Computed values

Formula & System & Method & Remark & Initial-state In 1s binding-energy shift (relative to its element's mean in the defect-free film) [eV] & Initial-state In 1s binding-energy shift (relative to the same atom without the defect) [eV] \\
\hline
non-crystalline InGaZnO4 formed by cooling at 270 kelvin per picosecond & In atom (bonded to 6 O; 2.54 Å from the defect) at interstitial H (charge -1; as a hydroxyl; nearest metals Zn at 2.5 Å, In at 2.5 Å, In at 2.7 Å, Zn at 2.7 Å and Zn at 2.8 Å) & r²SCAN & not checked against measurements; a learned potential made the glass; the structure isn't a minimum in HSE06; it may ionize in a larger cell; metals trap two of the electrons, and in HSE06 such forms are almost never as stable as charge +1; includes a lasting rearrangement of the glass; without the cell's charged background, about 0.2 eV higher per unit of positive charge; with the core hole its sign may differ & 0.02 & -0.05 \\